Calculated properties

We ran r2SCAN meta-GGA on V_Ga near the interface of Al$_2$O$_3$ with the As-terminated (001) face of In$_{0.5}$Ga$_{0.5}$As (8.4 Å into In$_{0.5}$Ga$_{0.5}$As from interface 2, lower As-terminated (001) In$_{0.5}$Ga$_{0.5}$As against Al$_2$O$_3$, site bonded to 4 As) (remark: one site in one model; shallow levels aren't counted; the defect moves or rebonds away from this site) and found that its charge state stable throughout the band gap of In$_{0.5}$Ga$_{0.5}$As is 1 e.
We ran r2SCAN+rVV10//rev-vdW-DF2 on the reaction RhCp(CO)2* → RhCp(CO)* + CO* on Rh(211) precovered with 1.7 (Cp) per nm² (1.78 nm² surface supercell) (remark: the same calculation in rev-vdW-DF2 missed its lab check on clean surfaces' barriers; the layer rearranges into a higher form than its reference, and a lower one may exist; an adsorbate's ring lies on the surface, and has nearly left its metal; the search may have missed a lower arrangement of the layer; the slab's lower magnetic state isn't used) and found that its transition-state energy relative to the adsorbed reactant is 0.23 eV.
When polar orthorhombic (Pca21) HfO$_2$ with Sc on 12.5% of the cation sites and compensating vacancies on 3.12% of the O sites ((001) film, ε$_{xx}$ = ε$_{yy}$ = 0%, single SQS cell (Hf$_{28}$Sc$_4$O$_{62}$)) is calculated with r2SCAN meta-GGA (remark: not checked against measurements), the theoretical energy gap (counting any defect levels) is 4.4 eV.
When Br at the bcc Mo Σ5 (210)[001] symmetric tilt GB (one solute per 0.89 nm² of boundary area) is calculated with r2SCAN meta-GGA (remark: only its sign was checked against measurements), the Rice-Wang strengthening energy per solute atom (positive = strengthening, negative = embrittling), solute in its most stable site on either fracture surface is -4.78 eV and the change in the Griffith work of interfacial separation due to the solute (most stable site on either fracture surface) is -0.86 J/m2.
We ran r2SCAN+rVV10 on a Nb cluster with 2 atoms on θ-TaN(0001), the next N sites being fully occupied by NH (prior to any reaction with the substrate) (remark: this method missed its lab check; rests on an intact structure that is metastable against reacting with the surface; the program warned about an electronic state; the slab's magnetism may be an artefact; an idealized termination) and found that its ΔE(upright or heaped − flat-lying) is 2.19 eV.
When the gas-phase protonolysis TS for GeClF$_3$ + HF → GeF$_4$ + HCl (on the singlet surface) is calculated with ωB97X-D3(BJ), the absolute value of the imaginary frequency is 587 1/cm and the net Hirshfeld charge on the first reactant moiety is -0.05 e.
When a gain peak (mostly the antisymmetric deformation of CH3 bonded to N; the lower in wavenumber of 2 such) in the infrared difference spectrum (after less before, reacting groups only, field normal to the surface, 20 cm-1 line width) of the step N-H* + Hf(NMe2)4 → N-Hf(NMe2)3* + HNMe2 on AlN(10$\bar{1}$0) with NH$_2$ and H coadsorbed one per site on all first-layer Al and N atoms respectively (0.9 nm² supercell) is calculated with r2SCAN+rVV10 (remark: not checked against measurements; noisy force constants; the product may have lower forms), the gain in integrated IR intensity per cell, taken as that of one line of matching height is 4.8 km/mol.
We ran r2SCAN+rVV10 on the band of the skeletal bend at Si bonded to four O (mixed with the Si-O stretch of O bonded to C and Si; torsion of OH bonded to Si; one mode per cell) at the reacting site after the step O-H* + Si(nPr)(OMe)3 → O-Si(OMe)3* + C3H8 on (101)-oriented alpha-cristobalite SiO$_2$ with 4.9 Q3 Si-OH surface sites per nm² (1.6 nm² supercell) (remark: not checked against measurements; the product may have lower forms) and found that its IR band intensity per simulation cell (electric field along the surface normal) is 1.3 km/mol.
When the etch step (*N)3Si(NH2) + HF(g) → (*N)2SiF(NH2) + *NH (HF breaking the Si-N back bond, with a neighbouring group of the surface as the proton's relay) on amorphous Si$_3$N$_4$ functionalized with NH$_2$ (4.3/nm²) and NH (4.3/nm²) (initial d(Si-N) = 1.72, 1.75, 1.77, 1.77 Å at the reacting Si, 1.77 Å bond broken, cell area 1.16 nm²) is calculated with r2SCAN+rVV10 (remark: its edge-sharing tetrahedra may be unusually reactive; one patch of a glass that a learned potential made; one site of one small amorphous model; the surface is metastable, as it has a lower form), the zero-point energy correction to the reaction energy relative to the separated reactants is 0.14 eV.
When the gas-phase protolysis Pt(CH3)2(cod) + CH3CH(CH3)OH → Pt(CH3CH(CH3)O)(CH3)(cod) + CH4 (cod: 1,5-cyclooctadiene) is calculated with r2SCAN-D4//ωB97X-D3(BJ) (remark: the same calculation in ωB97M-V missed its lab check on activation energies), the 298 K activation enthalpy for the singlet channel measured from the separated-reactant asymptote is 102.2 kJ mol⁻¹.
When the aqueous conversion of [Co(C2H7O7P2)(H2O)4]²⁺ (octahedral, singlet, ligand bound by 2 phosphoryl O, protonated at alcohol O and phosphoryl O ×3) to [Co(C2H7O7P2)(H2O)5]²⁺ (octahedral, singlet, ligand bound by 1 phosphoryl O, protonated at alcohol O and phosphoryl O ×3) (balanced by liquid water; ligand, in any protonation state: 1-hydroxyethane-1,1-diphosphonate) is calculated with PBE0-D3(BJ)/SMD//B3LYP-D4 with no outer waters (remark: not checked against measurements), the ΔG° at 25 °C is 8.9 kJ mol⁻¹.
We ran HSE06 on r2SCAN geometries on an O atom (neighbours Ga at 1.81 Å (which has 4 O), Ga at 1.95 Å (5 O), In at 2.22 Å (6 O); 2.66 Å from the defect) at an O vacancy (charge 0; the missing O was bonded to 1 In and 3 Ga; nearest metals Ga at 1.6 Å, Ga at 1.7 Å, Ga at 2.3 Å, In at 2.7 Å and Ga at 3.2 Å) in a-In-Ga-O (cation ratio In:Ga = 1:2) (remark: such values missed their lab check; a learned potential made the glass; the sign means little, as η is near 1) and found that its ¹⁷O QCC (C_Q) is -4.26 MHz and its quadrupolar asymmetry is 0.90.
We ran PBE0-D3(BJ)//ωB97X-D3(BJ) on the reactant complex of the gas-phase abstraction Ni(EtCp)2 + F → Ni(cyclo[C(CHCH3)CHCHCHCH])(EtCp) + HF (multiplicity: doublet) (remark: not checked against measurements) and found that its ΔH(298 K) relative to separated reactants is -210.0 kJ mol⁻¹.
When N at the coincidence interface of Ru(0001) with β-Si$_3$N$_4$(0001) (interfacial solute density of one atom per 1.58 nm², 25:3 surface cells in coincidence at 30°, Si$_3$N$_4$ side strained by 2.6% and 2.6%) is calculated with DFT (PBEsol) (remark: the same calculation in r2SCAN missed its lab check; an idealized interface, with no sites tried inside the Si3N4; the fracture surfaces are metastable; includes a transfer of charge that parted faces wouldn't have), the Rice-Wang ΔW$_{sep}$ per solute, solute retained on the cleaved Si$_3$N$_4$ surface (< 0 embrittling) is 1.55 eV.
When SiMe3Cl adsorbed on bare Ge(111), with adatoms and rest atoms (2×2) (coverage 0.60 per nm², intact) is calculated with r2SCAN+rVV10, the min. nonbonded d(Cl···Ge), Cl in adsorbate, Ge in surface is 3.77 Å.
We ran ωB97X-D3(BJ) on the gas-phase insertion TS for SiH$_2$Cl$_2$ + GeH$_2$ → GeH$_3$SiHCl$_2$ (on the singlet surface) and found that its length of the Si-H bond being cleaved is 1.64 Å, its order of the breaking silicon-hydrogen bond from Mayer analysis is 0.55, its distance between the Si and Ge atoms of the bond being made is 2.48 Å, its Mayer bond order of the incipient Si···Ge bond is 0.67, its distance between the Ge and H atoms of the bond being made is 1.80 Å and its Mayer bond order of the incipient Ge···H bond is 0.40.